{"compound": "aqueous cleavage of the Ti-N bond of Ti(OOH)(OH)2-NHTi(OH)3 (a cluster model of titanium nitride in peroxide) by HCl", "system": "3 more waters included explicitly, 1 mol dm⁻³ etchant with its components already associated, metal first takes up the new ligand", "method": "ωB97M-V/SMD//B3LYP-D4", "remark": "this method missed its lab check; the metal has fewer neighbors than in many solids, so may react far more easily than its film; the metal may hold too few waters; ωB97M-V's barriers on metals are below measured ones; forms with a further bridge, which can be much lower, were left out", "Gibbs energy barrier at 25 °C (largest rise from the reactants or any minimum reached first) [kJ/mol]": 37.9, "log10 of the Eyring rate per bond in s⁻¹ (25 °C, 1 mol/L of preassociated etchant)": 6.2}
{"compound": "the aqueous cleavage of the Si-N bond of Si(NH2)2F-NHSiH3 (a cluster model of silicon nitride) by acid hydrolysis with H3O⁺", "system": "6 further explicit waters, etchant at 1 mol/L, associative path", "method": "LC-ωPBE-D3(BJ)/SMD//B3LYP-D4", "remark": "this method missed its lab check; probably overstates the barrier, as another protonated group would leave first; ωB97M-V's Si-N barriers are far below those from measured etch rates", "Gibbs energy barrier at 25 °C (largest rise from the reactants or any minimum reached first) [kJ/mol]": 26.3, "log10 of the Eyring rate per bond in s⁻¹ (25 °C, 1 mol/L of etchant)": 8.2}
{"compound": "aqueous cleavage of the In-O bond of In(OH)2(H2O)-OZn(OH)(H2O)2 (a cluster model of an oxide of In, Ga, Zn or Sn, such as IGZO or ITO) by HCl", "system": "3 more waters included explicitly, 1 mol dm⁻³ etchant with its components already associated, metal first takes up the new ligand", "method": "ωB97M-V/C-PCM//B3LYP-D4", "remark": "this method missed its lab check; the metal has fewer neighbors than in many solids, so may react far more easily than its film; the metal may hold too few waters; ωB97M-V's barriers on metals are below measured ones; forms with a further bridge, which can be much lower, were left out", "Gibbs energy barrier at 25 °C (largest rise from the reactants or any minimum reached first) [kJ/mol]": 35.6, "log10 of the Eyring rate per bond in s⁻¹ (25 °C, 1 mol/L of preassociated etchant)": 6.6}
{"compound": "the aqueous cleavage of the Si-O bond of Si(OSiH3)3-OH (a cluster model of SiO2) by HF with H3PO4", "system": "3 further explicit waters, etchant at 1 mol/L, its parts already together, associative path", "method": "ωB97M-V/SMD//B3LYP-D4", "remark": "this method missed its lab check", "Gibbs energy barrier at 25 °C (largest rise from the reactants or any minimum reached first) [kJ/mol]": 54.5, "log10 of the Eyring rate per bond in s⁻¹ (25 °C, 1 mol/L of preassociated etchant)": 3.2}
{"compound": "hydrolytic cleavage by liquid water of the Si–O bond in Si(NH2)3-OSiH3 (a molecular model of SiO_xN_y)", "system": "3 further explicit waters, in pure water, a second alternative to the lowest path found, associative path", "method": "ωB97M-V/SMD//B3LYP-D4", "remark": "this method missed its lab check", "Gibbs energy barrier at 25 °C (largest rise from the reactants or any minimum reached first) [kJ/mol]": 82.8}
{"compound": "the aqueous cleavage of the Si-Si bond of Si(SiH3)F2-SiH3 (a cluster model of silicon) by HF", "system": "4 further explicit waters, etchant at 1 mol/L, associative path", "method": "r2SCAN-D4/SMD//B3LYP-D4", "remark": "this method missed its lab check", "Gibbs energy barrier at 25 °C (largest rise from the reactants or any minimum reached first) [kJ/mol]": 60.0, "log10 of the Eyring rate per bond in s⁻¹ (25 °C, 1 mol/L of etchant)": 2.3}
{"compound": "aqueous cleavage of the Ge-O bond of GeH2(SiH3)-OH (a cluster model of SiGe) by OH⁻", "system": "associative attack at 1 molar etchant, with 3 more water molecules included explicitly", "method": "ωB97M-V/SMD//B3LYP-D4", "remark": "this method missed its lab check", "Gibbs energy barrier at 25 °C (largest rise from the reactants or any minimum reached first) [kJ/mol]": 39.2, "log10 of the Eyring rate per bond in s⁻¹ (25 °C, 1 mol/L of etchant)": 5.9, "log10 of the second-order Eyring rate constant per bond in L mol⁻¹ s⁻¹ (25 °C, dilute limit)": 5.9}
{"compound": "HF-induced Si–O scission of Si(NHSiH3)2(OH)-OSiH3 (SiON cluster model) in water", "system": "explicit solvation by 3 further H2O, 1 mol dm⁻³ etchant, associative mechanism as an alternative to the lowest route found", "method": "PBE0-D3(BJ)/SMD//B3LYP-D4", "remark": "this method missed its lab check", "Gibbs energy barrier at 25 °C (largest rise from the reactants or any minimum reached first) [kJ/mol]": 57.0}
{"compound": "the aqueous cleavage of the In-N bond of In(OH)2(H2O)-NHIn(OH)2(H2O) (a cluster model of InN) by H3PO4", "system": "3 further explicit waters, etchant at 1 mol/L, a path on which the metal first binds the new group", "method": "LC-ωPBE-D3(BJ)/SMD//B3LYP-D4", "remark": "this method missed its lab check; the metal has fewer neighbors than in many solids, so may react far more easily than its film; the metal may hold too few waters; ωB97M-V's barriers on metals are below measured ones; forms with a further bridge, which can be much lower, were left out", "Gibbs energy barrier at 25 °C (largest rise from the reactants or any minimum reached first) [kJ/mol]": 82.0, "log10 of the Eyring rate per bond in s⁻¹ (25 °C, 1 mol/L of etchant)": -1.6}
{"compound": "breaking of the Si–H bond in SiH3-H by aqueous HF2⁻", "system": "associative attack at 1 molar etchant, with 3 more water molecules included explicitly", "method": "LC-ωPBE-D3(BJ)/SMD//B3LYP-D4", "remark": "this method missed its lab check", "Gibbs energy barrier at 25 °C (largest rise from the reactants or any minimum reached first) [kJ/mol]": 72.5, "log10 of the Eyring rate per bond in s⁻¹ (25 °C, 1 mol/L of etchant)": 0.1}
{"compound": "aqueous-phase hydrolysis of the Ge-Si linkage by water in the Ge(OH)3-SiH3 cluster representing SiGe", "system": "neat H₂O, associative path, 3 added explicit H₂O", "method": "ωB97M-V/C-PCM//B3LYP-D4", "remark": "this method missed its lab check; ωB97M-V's barriers for Ge and SiGe are far above those from measured etch rates", "Gibbs energy barrier at 25 °C (largest rise from the reactants or any minimum reached first) [kJ/mol]": 182.3, "log10 of the Eyring rate per bond in s⁻¹ (25 °C, in pure water)": -19.1}
{"compound": "the aqueous cleavage of the Si-N bond of Si(NH2)3-NHCH3 (a cluster model of SiCN) by HF2⁻", "system": "3 further explicit waters, etchant at 1 mol/L, associative path", "method": "ωB97M-V/SMD//B3LYP-D4", "remark": "this method missed its lab check; ωB97M-V's Si-N barriers are far below those from measured etch rates", "Gibbs energy barrier at 25 °C (largest rise from the reactants or any minimum reached first) [kJ/mol]": 29.3, "log10 of the Eyring rate per bond in s⁻¹ (25 °C, 1 mol/L of etchant)": 7.7, "log10 of the second-order Eyring rate constant per bond in L mol⁻¹ s⁻¹ (25 °C, dilute limit)": 7.7}